## Mn<sub>5</sub>V<sub>3</sub>Zr<sub>4</sub> in Amm2
DFT-r2SCAN results
maximum ρλ over the transport axes: 32.8 ×10⁻¹⁶ Ω m²
spin polarisation of the current: 28 %

## Zr<sub>3</sub>N<sub>2</sub> in R-3c
DFT-r2SCAN results
maximum ρλ over the transport axes: 26.4 ×10⁻¹⁶ Ω m²

## BaZn2Ge2 in I4/mmm
DFT-r2SCAN results
maximum ρλ over the transport axes: 24.0 ×10⁻¹⁶ Ω m²

## PtTi3Se6 in R-3
DFT-r2SCAN results
maximum ρλ over the transport axes: 40.2 ×10⁻¹⁶ Ω m²

## SnCuSr in P-6m2
DFT-r2SCAN results
maximum ρλ over the transport axes: 21.5 ×10⁻¹⁶ Ω m²

## RuCeSi<sub>2</sub> in P2<sub>1</sub>/m
DFT-r2SCAN results
maximum ρλ over the transport axes: 37.8 ×10⁻¹⁶ Ω m²

## NiFeYGe<sub>2</sub> in I-4m2
DFT-r2SCAN results
maximum ρλ over the transport axes: 25.8 ×10⁻¹⁶ Ω m²

## TiRh<sub>2</sub>Ge in I4/mmm
DFT-r2SCAN results
maximum ρλ over the transport axes: 51.3 ×10⁻¹⁶ Ω m²